Computed values

Q: What does PET-OMAD-S+D3(BJ) (machine-learned potential) give for a 2D sheet of PbZnSeTe (two layers, turned 180°, Se over Zn)?
A: The binding energy of the two layers is 0.457 J/m².

Q: What does PET-MAD-S 1.6+D3(BJ) (machine-learned potential) give for a 2D sheet of scandium(III) selenide (two layers, parallel, Se over Sc)?
A: The binding energy of the two layers is 0.338 J/m².

Q: What does rVV10 give for a 2D sheet of nickel dioxide (two layers, parallel, O over Ni)?
A: The binding energy of the two layers is 0.378 J/m².

Q: What does rVV10 give for a 2D sheet of Ca₂In₂S₅ (two layers, turned 180°, S over S)?
A: The binding energy of the two layers is 0.182 J/m².

Q: What does PET-OMAD-S+D3(BJ) (machine-learned potential) give for a 2D sheet of SrH₂S₂ (two layers, parallel, H over Sr)?
A: The binding energy of the two layers is 0.293 J/m².

Task: estimate the r2SCAN+rVV10+SOC result for a 2D sheet of PbAt₂ (two layers, turned 180°, At over Pb).
Answer: binding energy of the two layers 0.220 J/m²

Q: What does rev-vdW-DF2 give for a 2D sheet of ordered In₀.₅Ga₀.₅Se (two layers, turned 180°, Se over Se)?
A: The binding energy of the two layers is 0.158 J/m².

Q: What does rev-vdW-DF2 give for a 2D sheet of zinc metastannate (two layers, parallel, O over a deeper O)?
A: The binding energy of the two layers is 0.338 J/m².